Simulation summary

formula; space group; system; method; remark; result
As2 Ga3 Sb1; I-4m2; -; PBE0; -; computed smallest valence-to-conduction band gap at the same k-point 1.480 eV
Ga1 N6 Sc2 Y3; P3m1; biaxially strained by -1.6% in the (11-20) plane; MACE-MPA-0 (machine-learned potential); -; "E(ε) − E(0) 7.597 meV atom⁻¹; mean in-plane normal stress in the tension-positive convention -6.125 GPa"
N2 Si1 Zn1; P-6m2; -; PBEsol+D3(BJ); doubtful: it includes the strain energy of another functional's geometry; enthalpy of formation 0.4 eV atom⁻¹
Al1 Cu2 O4 Sc1; P2/m; -; HSE06; -; computed electronic band gap 3.4 eV